r2SCAN+rVV10 gives the polar Pca2₁ phase of HfO2 doped with N on 6.25% of anion sites and compensated by vacancies on 3.12% of O sites (no applied stress, Hf32O58N4 supercell, polarization reversed uniformly by way of the tetragonal phase) (remark: not checked against measurements; the tetragonal structure is distorted) a switching barrier of 34.0 meV per formula unit, an energy of the reversed state relative to the start, with the dopants left in place of 9.3 meV per formula unit and a spontaneous polarization (half the charge switched along c) of 41.4 μC/cm².
ωB97M-V//ωB97X-D3(BJ) predicts that the gas-phase dissociation Ga(tBu)⁺ → Ga⁺ + tBu (remark: not checked against measurements) has a dissociation energy at 0 K of 1.25 eV.
HSE gives H interstitial in amorphous In-Zn-O (In:Zn = 5:1) (N = 174 atoms, sample 5, E_F − E_CBM = 0, with respect to ½H2) (remark: a learned potential made the glass; not checked against measurements; includes a lasting rearrangement of the glass) a formation energy at the most stable site (charge -1, as a hydroxyl beside two trapped electrons) of -0.13 eV.
ωB97M-V/SMD//B3LYP-D4 predicts that the first intermediate in the aqueous cleavage of the Si-N bond of Si(NH2)3-NHSiH3 (a cluster model of silicon nitride) by H2SO4 (3 further explicit waters, etchant at 1 mol/L, its parts already together, associative path; at this point: adduct) has a Si-N Wiberg bond order (bond to the leaving group) of 0.80, an intrinsic atomic orbital charge on the central Si of 1.74 e, an intrinsic atomic orbital charge on the leaving N of -1.20 e and a Si-O Wiberg bond order (new bond) of 0.40.
r2SCAN-D4//ωB97X-D3(BJ) gives the gas-phase dissociation (SiMe2O)3 → C5H15O3Si3 (SMILES C[Si]1O[Si](C)(C)O[Si](C)(C)O1) + CH3 (parent molecule: hexamethylcyclotrisiloxane) (remark: not checked against measurements) a bond dissociation energy at 0 K of 3.77 eV.
r2SCAN + spin-orbit coupling + Boltzmann transport with a constant mean free path gives Ba2PdP3 (P21/c) (r2SCAN structure, axes a < b < c) (remark: not checked against measurements; without dispersion, so weakly bound layers or chains may lie too far apart) a transverse orbital magnetoresistance Δρ/ρ (averaged over three axes, with field times mean free path at 100 T nm) of 4.1 %, a transverse orbital magnetoresistance Δρ/ρ (averaged over three axes, with field times mean free path at 1000 T nm) of 91 %, a longitudinal orbital magnetoresistance Δρ/ρ (averaged over three axes, with field times mean free path at 100 T nm) of 2.3 % and a longitudinal orbital magnetoresistance Δρ/ρ (averaged over three axes, with field times mean free path at 1000 T nm) of 38 %.
RPBE ΔSCF on r2SCAN+rVV10 geometries predicts that a Cl atom (bonded to Ta) of intact adsorbed TaCl5 on pristine Mo(110) (surface coverage 0.89 nm⁻²) (remark: not checked against measurements; at best metastable, as a reacted form is lower; a charge-transfer final state, so the main line may lie higher) has a core-level Cl 2p3/2 binding-energy shift (relative to Cl bonded to Ta in gaseous TaCl5, 2.27 Å from its heavy neighbour, after adding the adsorbate-free surface's work function) of -4.14 eV.
optB88-vdW//r2SCAN+rVV10 gives TaCl5 adsorbed on a full inhibitor layer of aniline (bound by aniline → C6H6N* + ½ H2; 2.0 per nm²), less one molecule per cell, on bare W(110) surface (in-plane cell area 1.48 nm²) (remark: not checked against measurements) a molecular adsorption energy (negative if bound) of -4.33 eV.
r2SCAN+rVV10//rev-vdW-DF2 predicts that the reaction (Cp)* → CHCHCHCHCH* on Ni/Si-terminated NiSi(010) (axes b < a < c) (remark: the same calculation in rev-vdW-DF2 missed its lab check; the barrier may be too low, as DFT didn't follow the whole path) has an activation barrier from the adsorbed reactant of 1.29 eV.
r2SCAN + Boltzmann transport with a constant relaxation time predicts that La3HfBi5 (P63/mcm) (r2SCAN structure) (remark: this method missed its lab check on Hall coefficients for a constant mean free path; without dispersion, so weakly bound layers or chains may lie too far apart; so anisotropic that a polycrystal's value can lie far from the mean) has an ordinary weak-field Hall coefficient at 295 K (negative if electron-like) (field along a) of 9.94 ×10⁻¹⁰ m³/C, an ordinary weak-field Hall coefficient at 295 K (negative if electron-like) (field along c) of -7.17 ×10⁻¹⁰ m³/C and an ordinary weak-field Hall coefficient at 295 K (negative if electron-like) (averaged over directions) of 4.24 ×10⁻¹⁰ m³/C.
transition-state theory with Eckart tunneling on PBE0-D3(BJ)//ωB97X-D3(BJ) predicts that the gas-phase addition Nb((CH3)3CN)(N(CH3)2)3 + HCl → Nb((CH3)3CNH)(N(CH3)2)3Cl (remark: not checked against measurements; overstated, as the saddle lies below the reactants; may be far slower at low pressure) has a log10 of the rate constant in cm³ molecule⁻¹ s⁻¹ (100 °C, high-pressure limit) of -9.4, a log10 of the rate constant in cm³ molecule⁻¹ s⁻¹ (200 °C, high-pressure limit) of -9.4, a log10 of the rate constant in cm³ molecule⁻¹ s⁻¹ (300 °C, high-pressure limit) of -9.6 and a log10 of the rate constant in cm³ molecule⁻¹ s⁻¹ (400 °C, high-pressure limit) of -9.9.
HSE06 at r2SCAN's lattice predicts that the B-Ti pair (BSi–TiSi) in beta-Si3N4 (Cs-symmetric defect, net charge -1) has a mean distance from B to 3 N neighbours (for the defect's B) of 1.591 Å.
HSE06 on r2SCAN geometries gives an O atom (neighbours Ga at 1.87 Å (which has 4 O), Zn at 2.00 Å (4 O), Zn at 2.13 Å (4 O), In at 2.22 Å (6 O); 2.42 Å from the defect) at interstitial H (charge -1; as H on metal; nearest metals Zn at 1.7 Å, Zn at 1.9 Å, In at 2.2 Å, Ga at 2.7 Å and Ga at 3.1 Å) in amorphous InGaZnO4 (cooled at 3 K/ps) (remark: such values missed their lab check; a learned potential made the glass; usually not the lowest form at this charge; includes a lasting rearrangement of the glass) a quadrupole coupling C_Q of ¹⁷O of -3.48 MHz and a field-gradient asymmetry η of 0.78.
rev-vdW-DF2//r2SCAN+rVV10 predicts that the reaction MoO2Cl2 → MoO2Cl* + Cl* at a full inhibitor layer of acetic acid (bound by AcOH → C2H3O2* + ½ H2; 6.7 per nm²) on bare Cu(111) surface (in-plane cell area 1.48 nm²) (remark: not checked against measurements; the inhibitors move aside, over an unknown barrier) has a reaction energy (from the separated reactants to the adsorbed products) of -0.60 eV.
r2SCAN+rVV10 gives ZrCl4 on mono-Cl-terminated Ge(100)-(2×1), both dimer atoms carrying one Cl each (coverage 0.78 × 10¹⁴ cm⁻², molecular state) a deformation energy of the surface of 0.23 eV, a deformation energy of the adsorbate of 0.35 eV, an interaction energy of the deformed adsorbate and surface of -1.03 eV, a nonlocal dispersion term of the adsorption energy of -0.50 eV, a zero-point energy change on adsorption of 0.02 eV and a highest harmonic wavenumber of the adsorbate of 401 cm-1.
HSE gives a Ca atom occupying an Al lattice site (CaAl) in AlN (defect charge of -1) a distance from Ca to N (the 3 nearest N) of 2.17 Å, a stretching force constant between Ca and N (the 3 nearest N) of 9.4 eV/Å², a distance from Ca to N (the 4th nearest N) of 2.23 Å and a stretching force constant between Ca and N (the 4th nearest N) of 7.1 eV/Å².
transition-state theory on r2SCAN+rVV10 predicts that the reaction [C5H7O2]* + MoCp2H2 → H* + [C5H7O2]MoH(C5H5)2* (MoCp2H2 = bis(cyclopentadienyl)dihydridomolybdenum) at a full inhibitor layer of acetylacetone (enol) (bound by Hacac → C5H7O2* + ½ H2; 3.4 per nm²) on clean TiN(100) surface (cell footprint 1.78 nm², gas pressure set to 10 Pa) (remark: not checked against measurements; a structure isn't fully relaxed; from a constrained structure, not a true saddle; the final products' energy is unknown; with estimated vibrations) has a log10 of the net rate per site in s⁻¹, ignoring competing reactions (150 °C) of -66.8, a log10 of the net rate per site in s⁻¹, ignoring competing reactions (250 °C) of -54.2 and a log10 of the net rate per site in s⁻¹, ignoring competing reactions (350 °C) of -45.6.
ωB97M-V//ωB97X-D3(BJ) gives gaseous Nb(NH2) (name: amidoniobium) a Nb 5s share of the extra electron's orbital in the relaxed anion of 86 %, a share of the extra electron's orbital in the relaxed anion that lies outside the free atoms' occupied shells of 10 % and a root-mean-square radius of the extra electron's orbital in the relaxed anion of 2.9 Å.
r²SCAN predicts that the S-vacancy pair (SO–VSi) in α-quartz SiO2 (P3221) (defect charge of +2) has a Bader charge of Si (one atom 3.4 Å from the defect's centre) of 3.23 e, a Bader charge of Si (one atom 3.5 Å from the defect's centre) of 3.23 e, a Bader charge of Si (one atom 3.9 Å from the defect's centre) of 3.22 e, a Bader charge of Si (one atom 4.3 Å from the defect's centre) of 3.23 e, a Bader charge of O (one atom 4.6 Å from the defect's centre) of -1.65 e and a Bader charge of Si (one atom 4.7 Å from the defect's centre) of 3.23 e.
DD-r2SCAN predicts that an interstitial Ge atom (Ge_i) in Si (total magnetization (μB): 0 for q = 0, 1 for q = -1) (remark: such values missed their lab check) has an emission width at 0 K (hole capture at charge -1) of 0.08 eV.
rev-vdW-DF2 gives the reaction Co(Me-amd)2* + H* → Co(Me-amd)* + HMe-amd* on Si-terminated CoSi2(111) (HMe-amd: N,N'-dimethylacetamidine, Me-amd: N,N'-dimethylacetamidinate) (remark: this method missed its lab check) an activation barrier from the separately adsorbed reactants of 0.78 eV.
ωB97M-V/C-PCM//B3LYP-D4 gives Si nitride Si-N scission by NH3 (SiF3-NHSiH3 cluster, aqueous phase) (3 added explicit waters, c(etchant) = 1 mol/L, along the associative path) (remark: this method missed its lab check; the change with temperature is unreliable; ωB97M-V's Si-N barriers are far below those from measured etch rates) a log10 of the Eyring rate per bond in s⁻¹ (80 °C, 1 mol/L of etchant) of 4.0.
r2SCAN with a full core hole gives an O atom (neighbours Ga at 1.83 Å (which has 4 O), Zn at 2.00 Å (4 O), Ga at 2.07 Å (5 O), Zn at 2.07 Å (5 O)) in amorphous In-Ga-Zn-O (In:Ga:Zn = 1:1:4) (defect-free cell from quench 2, reconstructed into a lower-energy geometry, 1 eV spectral smearing, energy scale anchored to the experimental peak of ZnO) (remark: such values missed their lab check; a learned potential made the glass) an onset of the O K-edge absorption (where the cross-section reaches 0.25 Mb) of 532.71 eV, a centroid of the O K-edge absorption (over 528 to 548 eV) of 538.88 eV, a peak energy of the O K-edge absorption (1st of 2 peaks) of 534.8 eV and a peak energy of the O K-edge absorption (2nd of 2 peaks) of 540.9 eV.
rev-vdW-DF2 gives alpha-WSi2 (remark: not checked against measurements) a harmonic free energy of formation at 200 °C of -0.287 eV/atom, a harmonic free energy of formation at 300 °C of -0.285 eV/atom and a harmonic free energy of formation at 400 °C of -0.283 eV/atom.
scalar-relativistic LDA predicts that a pair of neutral Na and As atoms in vacuum (ΔE = E_pair − ΣE_atom, lowest electronic state identified) (remark: not checked against measurements) has an interaction energy (1.8 Å apart) of 2.321 eV, an interaction energy (2 Å apart) of 0.318 eV, an interaction energy (2.2 Å apart) of -0.898 eV and an interaction energy (2.4 Å apart) of -1.464 eV.
r2SCAN+rVV10 predicts that a free-standing ZrO2 slab (parent phase: tetragonal P42/nmc, orientation: (112), cation layers: 8) (indexed with a = 3.6 Å, b = 3.6 Å, c = 5.2 Å, slab cell relaxed in plane, per-area values normalized to the as-cut area, no adsorbates) (remark: not checked against measurements; the film left that phase as it relaxed, and what it became depends on the search) has a mean bond length in cation layer 1 (counted from the surface, mean of both faces) of 2.122 Å, a mean bond length in cation layer 2 (counted from the surface, mean of both faces) of 2.137 Å, a mean bond length in cation layer 3 (counted from the surface, mean of both faces) of 2.154 Å and a mean bond length in cation layer 4 (counted from the surface, mean of both faces) of 2.143 Å.
ωB97M-V/C-PCM//B3LYP-D4 with no outer waters predicts that the complex formation step NH3 + [Fe(H2O)6]³⁺ ⇌ [Fe(NH3)(H2O)5]³⁺ + H2O in aqueous medium (remark: the same calculation in ωB97M-V/SMD missed its lab check) has a log10 of the binding constant at 25 °C of 8.6.
HSE predicts that an O atom (bonded to 2 Si at 1.63 to 1.64 Å with an angle of 138°; 3.4 Å from the defect's centre; 0.1 Å into the Si from the interface) at a Si dangling bond (backed by three Si, a centre of the Pb family) (charge -1; 1.1 Å into the Si from the interface) in a stack of Si(001) with an overlayer of SiO2 (model 4) (remark: one small model of the interface) has an intrinsic-atomic-orbital (IAO) charge of O (ground state) of -0.89 e.
r2SCAN+rVV10 gives monoclinic (P21/c) Hf0.5Zr0.5O2 with La on 12.5% and Ge on 6.25% of cation sites and compensating vacancies on 3.12% of O sites (relaxed lattice parameters and positions (zero stress), one Hf13Zr13La4Ge2O62 SQS, no configurational averaging) a density of 7.622 g/cm³ and an effective polar phonon frequency of 316 cm-1.
PBE0-D4//rev-vdW-DF2 predicts that solid Hf(C12H26N2O2)(OiPr)2 (C12H26N2O2 has SMILES CN(CCN(C)CC(C)(C)[O-])CC(C)(C)[O-]) (hypothetical molecular crystal isostructural with its titanium counterpart, space group P-1, 2 formula units per primitive cell) (remark: the same calculation in rev-vdW-DF2 missed its lab check on differences between like compounds) has a static sublimation energy (no vibrations) of 101.7 kJ/mol, a sublimation enthalpy at 298 K (estimated as the static energy minus 2RT) of 96.7 kJ/mol and a D4 dispersion part of the static sublimation energy of 116.1 kJ/mol.
r2SCAN+rVV10 gives wurtzite AlN with Gd on 16.7% of the cation sites ((0001) film at +3% biaxial strain, one quasi-random Al40Gd8N48 cell) a mean Bader charge of Al of 2.48 e, a mean Bader charge of Gd of 1.89 e and a mean Bader charge of N of -2.38 e.
harmonic transition-state theory on rev-vdW-DF2 predicts that the reaction cyclo[C(CH2CH3)CH2CH2CH2CHCH]* → cyclo[C(CH2CH3)CH2CH2CHCHCH]* + H* on Ru(0001) (remark: this method missed its lab check on barriers) has a log10 of the forward rate constant in s⁻¹ (200 °C) of 8.4, a log10 of the forward rate constant in s⁻¹ (300 °C) of 9.3, a log10 of the forward rate constant in s⁻¹ (400 °C) of 10.0 and a log10 of the backward rate constant in s⁻¹ (300 °C, per site at unit coverages) of 5.3.